Simulation summary

hexagonal SrAuAs (space group No. 187) by BEEF-vdW → mean density of states in a window of roughly ±0.2 eV centred on E_F 0.054 states/eV per atom
orthorhombic HfMoZrCN₂ (space group No. 63) by hybrid DFT (HSE06) → V/N 11.4 Å^3/atom
trigonal ordered Hf₀.₂Ti₀.₈S₀.₈Se₁.₂ (space group No. 156), -2.4% uniaxial strain along [1-100] by HISS+SOC → computed energy band gap 0.00 eV
TiPtS3Se (space group P3m1), +1.6% biaxial strain in the (0001) plane, other dimensions held by HSE06+D3(BJ) → computed E_g (direct) 0.699 eV
monoclinic ordered RhAsSe₀.₇₅S₀.₂₅ (space group No. 8) by vdW-DF-cx (remark: doubtful: it includes the strain energy of another functional's geometry) → E_f -0.56 eV per atom
tetragonal B₂NP (space group No. 115) by PET-OMat-S (machine-learned potential) → bulk elastic modulus 225 GPa
rhombohedral ordered Ga₀.₆Al₀.₄P₀.₂As₀.₈ (space group No. 160) by GFN1-xTB (tight binding) → V/N 22.7 Å^3/atom
tetragonal MgIn₂GeN₄ (space group No. 121), -1% biaxial strain in the (100) plane by DFT (LDA) → computed energy band gap 0.96 eV
tetragonal Ba₂Cu (space group No. 139) by rev-vdW-DF2 → V/N 39.7 Å^3/atom
hexagonal MoRh₅ (space group No. 189), on the lattice of MoPd5 by DFT (r2SCAN) → phonon contribution to the basal-plane electrical resistivity at 300 K 28.31 μΩ-cm, c-axis ρ_e-ph at 300 K 17.46 μΩ-cm, λ 0.470, mean free path of electrons at 300 K 4.056 nm
NbCoSi (space group F-43m), +1.5% uniaxial strain along [111] by DFT (PBEsol) (remark: doubtful) → static dielectric constant 33.6
tetragonal MnCoZn₄ (space group No. 123), -3% uniaxial strain along [100], other dimensions held by DFT (r2SCAN) (remark: doubtful; without LO-TO splitting) → highest optical phonon frequency at Γ 244 cm^-1